1. Sr2Mn4Si3Ge in Amm2, at 4 GPa: BEEF-vdW total magnetic moment per atom 0.8 μ_B/atom